Computed values

Compound  System  Theory  Remark  Result
Ru(0001) fully covered with fcc-site H  surface Ru atom (bonded to 3 H and 9 Ru, and to Al of the adsorbate; 0.1 Å above the adsorbate-free surface's top heavy atom) beside intact adsorbed AlCl3, at a coverage of 0.99/nm²  RPBE ΔSCF on r2SCAN+rVV10 geometries  its lab check passed, but had no case like this  Fermi-referenced Ru 3d5/2 XPS binding energy calibrated to a single measured peak 279.78 eV; ΔBE(Ru 3d5/2) vs. the substrate peak -0.21 eV
SiH2 on Si(100)-(2×1) where every dimer carries one OH on one atom and one H on the other, the OH always on the same side of the row  non-dissociative adsorption, θ = 0.85 nm⁻²  rev-vdW-DF2//r2SCAN+rVV10  not checked against measurements; at best metastable, as a reacted form is lower in r2SCAN+rVV10  adsorption energy E_ads (negative = exothermic) -1.45 eV